Simulation summary

| Compound | Symmetry | Method | Result |
|---|---|---|---|
| Na2GaAlTe4 | I-4 | r2SCAN+rVV10 | electron density-of-states effective mass 1.1 mₑ; electron effective density of states (Nc) at 300 K 2.7e+19 cm^-3; spacing of the two lowest CBs 0.91 eV; effective mass of a hole (m*<sub>h</sub>) 0.58 mₑ; effective hole mass for density of states calculations 0.59 mₑ; effective density of states at the valence band edge at 300 K 1.1e+19 cm^-3 |
| orthorhombic MnCo<sub>2</sub> | Cmcm, #63 | r2SCAN meta-GGA | EFG V<sub>zz</sub> (Mn) 0.60 ×10²¹ V/m²; EFG asymmetry parameter η at the Mn site 0.10; modulus of the manganese nuclear quadrupole coupling e²Qq/h 4.76 MHz; highest zero-field quadrupole resonance frequency of the Mn nuclei 1.43 MHz |
| tetragonal GdZnSn<sub>2</sub> | P4/nmm, #129 | r2SCAN meta-GGA | fractional change in magnetic moment per fractional change in volume 0.01; K 63.3 GPa |
| tetragonal Ba<sub>2</sub>Pt<sub>4</sub>In<sub>3</sub>Bi | P-4m2, #115 | r2SCAN meta-GGA | barium 5p occupation number per atom 6.0; occupied Ba 5p band center relative to the Fermi level -13.57 eV; platinum 5d occupation number per atom 9.2; occupied Pt 5d band center relative to the Fermi level -2.94 eV; indium 5s occupation number per atom 1.4; occupied In 5s band center relative to the Fermi level -5.65 eV |
| Cs2TlCu2Cl6 | C2/m | r2SCAN+rVV10 | calculated electronic band gap 0.00 eV |
| monoclinic PdIBr | P2<sub>1</sub>/c, #14 | r2SCAN+rVV10 shifted to the HSE06 gap | calculated onset energy in excess of the band gap E<sub>g</sub> 0.02 eV; direct absorption edge (α = 10 μm⁻¹) 1.82 eV; α<sub>direct</sub> at λ = 589 nm 45 per μm; ideal solar cell efficiency η (thickness L = 0.5 μm, direct absorption) 29.5 % |
| stannite Ag<sub>2</sub>CdSnS<sub>4</sub> | - | HSE06 hybrid DFT | calculated electronic band gap 1.31 eV |
| orthorhombic TaW<sub>4</sub>Mo<sub>3</sub> | Pmmm, #47 | r2SCAN meta-GGA | unscreened Drude plasma energy 6.97 eV; first (lowest) plasmon energy 15.48 eV; plasmonic FOM (−Re ε/Im ε) at 633 nm 0.01; solar energy absorption of an opaque layer 36 %; light transmittance τ<sub>v</sub> of a 10 nm layer 17 %; hyperbolic bandwidth 0.00 eV |